## W2Mo2S5Te3 (space group Cm), +1.5% biaxial strain in the (010) plane, other dimensions held
PBE+D3(BJ) results
reciprocal of the direction-averaged inverse hole effective mass: 1.206 m₀
ΔE vs. the undeformed cell: 3.261 meV atom⁻¹
direction-averaged in-plane stress σip (positive for tension): 1.754 GPa

## rhombohedral BaTiO3 (space group R3m), +1% biaxial strain in the (0001) plane
DFT-PBEsol results
reciprocal of the direction-averaged inverse hole effective mass: 1.336 m₀
ΔE vs. the undeformed cell: 2.422 meV atom⁻¹
direction-averaged in-plane stress σip (positive for tension): 3.129 GPa

## Ge4SSe2Te (space group Pm), -0.75% uniaxial strain along [010]
rev-vdW-DF2 results
reciprocal of the direction-averaged inverse hole effective mass: 0.301 m₀
ΔE vs. the undeformed cell: 0.285 meV atom⁻¹
applied uniaxial stress (σ > 0 for tension): -0.401 GPa

## HfSiO4 (space group P-6m2)
AM05 results
remark: doubtful
reciprocal of the direction-averaged inverse hole effective mass: 2.145 m₀